Computed values

Within RPBE at r2SCAN's lattice, the (Si_{In}–Mg_{In}) defect complex in indium(III) phosphide (q = 0, point group Cs) (remark: further local modes may be missing) is found to have an average distance between the defect Si and its 4 neighbouring P atoms in a supercell of 64 lattice sites sampled at a single k-point of 2.307 Å and an average distance between the defect Mg and its 4 neighbouring P atoms in a supercell of 64 lattice sites sampled at a single k-point of 2.526 Å.
Sr_{In} in AlInP2 (P-4m2) was studied in r2SCAN meta-GGA, where its number of unpaired electrons in the 0 charge state equals 1 and its number of unpaired electrons in the -1 charge state equals 0.0.
Ta-substituted beta-Ga2O3 (C2/m, Ga-site fraction 2.5%, dopant concentration 9.5×10²⁰ cm⁻³) (neutral dopant in a periodic supercell, site coordinated by 6 O, undoped r2SCAN lattice parameters, C_s site symmetry, without SOC) was studied in TASK on r2SCAN geometries (remark: not checked against measurements), where its dopant-induced VB edge shift (host-core reference) equals -0.047 eV, its unfolded weight at the valence band edge E_v equals 96 %, its fraction of the valence band edge state on tantalum equals 0.0 %, its valence-band-edge spin splitting ΔE_v (minority − majority) equals 0.000 eV, its doping-induced conduction band edge shift (aligned at the host cores) equals 0.007 eV and its CBM spectral weight equals 92 %.
Within r2SCAN meta-GGA, an O atom (bonded to 1 In and 2 Ga; 3.86 Å from the defect) at an O vacancy with one H 3.2 Å away (charge -1; as H on metal; the missing O was bonded to 1 In and 2 Ga; the metals nearest to the vacant site are In at 1.7 Å, Ga at 1.7 Å, Ga at 2.2 Å, Ga at 2.6 Å and Ga at 3.5 Å) in amorphous indium-gallium oxide (1:1 In:Ga) (remark: not checked against measurements; a learned potential made the glass; metals trap two of the electrons, and in HSE06 such forms are almost never as stable as charge +1; includes a lasting rearrangement of the glass; without the cell's charged background, about 0.2 eV higher per unit of positive charge; with the core hole its sign may differ) is found to have an O 1s XPS binding energy shift (initial-state approximation) referenced to the mean of all O sites in the defect-free film of -0.38 eV and an initial-state O 1s core-level binding energy shift relative to the same atom in the defect-free structure of -0.01 eV.
Within ωB97M-V/C-PCM//B3LYP-D4 with no outer waters, the formation of [Ge(H3SiO4)2(OH)3]⁻ and H2O from [Ge(H3SiO4)(OH)4]⁻ and H4SiO4 in aqueous media (ligand, in any protonation state: silicate) (remark: not checked against measurements, and ωB97M-V/SMD's mean absolute error on binding constants is 9.3 log units) is found to have a log K_eq at 25 °C of 1.6.
Within HSE06 hybrid DFT, Nb on Hf's site next to Sr on Hf's site in monoclinic HfO2 (P21/c) (charge 0, spin 1/2, about C1 symmetry, nucleus: O with 2 Hf at 2.03 to 2.09 Å, 1 O at 2.08 Å and 1 Sr at 2.37 Å, with the most spin) (remark: this charge is never the stable one) is found to have an isotropic hyperfine interaction with the oxygen-17 nucleus of -54.6 MHz, an anisotropic part b of the ¹⁷O hyperfine interaction (A∥ = a_iso + 2b) of -88.9 MHz, a ¹⁷O quadrupole coupling constant of -8.84 MHz, a nuclear quadrupole coupling asymmetry η of 0.29, a Voronoi atomic spin population ρ of 0.544 electrons and a N_s↑ − N_s↓ in the atom's PAW sphere of 0.010 electrons.
The reaction O-H* + Ti(NEtMe)4 → O-Ti(NEtMe)3* + HNEtMe (first ligand exchange) on hydroxylated (001) surface of anatase TiO2, bearing 4.7 terminal OH groups per square nanometre (cell cross-section 1.28 nm² parallel to the surface) was studied in r2SCAN+rVV10 (remark: this method missed its lab check on barriers; no saddle was found), where its E_a (relative to the path's starting point) equals 0.00 eV and its overall activation energy, largest rise from any state to a later one, with desorption included equals 0.18 eV.
Within harmonic transition-state theory on RPBE//rev-vdW-DF2, the transfer of one hydrogen atom from CH3OH* to the surface, leaving CH2OH*, on Ir(111) initially covered with 1.9 Cp rings/nm² (1.61 nm² of surface per periodic cell) (remark: the layer has a lower arrangement that the search missed; any barrier to entering the layer is left out) is found to have a log10(reaction probability per collision from the gas) at 300 °C, site blocking by the layer ignored of -11.8.
Within r2SCAN meta-GGA, diffusion of the interstitial O along the coincidence interface of C54 TiSi2(001) with Ti-terminated TiN(111) (7:19 surface cell match, 4.2° rotation, TiN strained by -3.1% and -3.6%, a < b < c setting) (remark: this method missed its lab check; an idealized interface; the host has moments that may be an artifact; not relaxed in its magnetic state; the interface was relaxed in a higher electronic state) is found to have a migration barrier along [110] of 1.83 eV, a migration barrier in the plane, perpendicular to [110] of 1.83 eV, a minimum migration barrier over directions, relative to the bulk value of 1.37 eV and a migration barrier in the easiest direction minus the bulk's, plus the segregation energy of -1.40 eV.
Within transition-state theory on RPBE//r2SCAN+rVV10, the reaction Zn(CH3)2(g) → ZnCH3* + CH3* (dissociative adsorption) at two atoms of one trimer (bare As and bare As) on GaAs (111)B (clean, 2x2 reconstruction) (cell cross-section 1.66 nm² parallel to the surface) (remark: r2SCAN+rVV10 missed its lab check on barriers) is found to have a log10 of the reaction rate per free site in s⁻¹ from the gas at 1 Torr and 400 °C of -11.1, a log10 of the reaction rate per free site in s⁻¹ from the gas at 1 Torr and 550 °C of -8.8 and a log10 of the reaction rate per free site in s⁻¹ from the gas at 1 Torr and 700 °C of -7.1.
Within r2SCAN meta-GGA, a Zn atom (bonded to 4 O and 1 H; to 4 O without the defect; 1.94 Å from the defect) at interstitial H (charge -1; as H on metal; nearest metals Zn at 1.7 Å, Zn at 1.9 Å, In at 2.3 Å, Ga at 2.4 Å and Zn at 3.1 Å) in non-crystalline In–Ga–Zn oxide with [In]:[Ga]:[Zn] = 5:1:3 (remark: such values missed their lab check; a learned potential made the glass; usually not the lowest form at this charge) is found to have a zinc-67 quadrupolar coupling C_Q of 21.1 MHz and an asymmetry parameter of the nuclear quadrupole interaction of 0.75.
Within HSE06 hybrid DFT, an O vacancy holding two H in amorphous Ga-Zn oxide (Ga:Zn = 1:5) (mean over sites) (remark: a learned potential made the glass; not checked against measurements; the RPA puts such levels lower in energy) is found to have an E_c − ε(0/2+) of 0.02 eV and a trap depth below E_C of the (+2/0) level, after any downhill migration hop in each charge state of 0.04 eV.
Within r2SCAN+rVV10, a neutral Se atom on As's site in GaAs (001) (clean, c(4x4) beta reconstruction) (cell cross-section 1.28 nm² parallel to the surface) (remark: this method missed its lab check; may include the trapping of the dopant's carrier; the dopant has lost some of that site's bonds) is found to have a segregation energy from the eighth atomic layer to the second atomic layer (a fourfold site next to two anions) (negative if favourable) of -0.29 eV and a segregation energy from the eighth atomic layer to the second atomic layer (a threefold site next to one anion) (negative if favourable) of -0.86 eV.
the reaction Co(EtCp)2* + O* → Co(EtCp)* + cyclo[C(CH2CH3)(O)CHCHCHCH]* on Co(0001) was studied in harmonic transition-state theory on RPBE//rev-vdW-DF2 (remark: the program warned about an electronic state; the path may rise further; only an estimate, as no saddle converged), where its log10 of the forward rate constant in s⁻¹ at 200 °C, per site at unit coverages equals -12.4, its log10 of the forward rate constant in s⁻¹ at 300 °C, per site at unit coverages equals -8.1, its log10 of the forward rate constant in s⁻¹ at 400 °C, per site at unit coverages equals -5.1 and its base-10 logarithm of the per-site reverse rate constant in s⁻¹ at 300 °C and unit coverages equals -6.8.
SiHI2 adsorbed on Ni/Si-terminated NiSi(111) precovered with 8.6 CO per nm² (1.16 nm² cell) was studied in rev-vdW-DF2 (remark: the layer rearranges into a higher form than its reference, and a lower one may exist), where its shortest Si(adsorbate)–Si(surface) bond length equals 2.37 Å, its maximum I-Si bond length within the adsorbate equals 2.46 Å and its intra-adsorbate Si–H bond length equals 1.49 Å.
A Ga atom (bonded to 4 O; 3.29 Å from the defect) at interstitial H (charge +1; as a hydroxyl; nearest metals Zn at 2.3 Å, Zn at 2.4 Å, Ga at 2.6 Å, Zn at 2.7 Å and Zn at 3.1 Å) in amorphous gallium-zinc oxide (1:2 Ga:Zn) was studied in r2SCAN meta-GGA (remark: such values missed their lab check; a learned potential made the glass; includes a lasting rearrangement of the glass), where its ⁷¹Ga quadrupole coupling constant (C_Q) equals 24.9 MHz and its asymmetry parameter of the nuclear quadrupole interaction equals 0.20.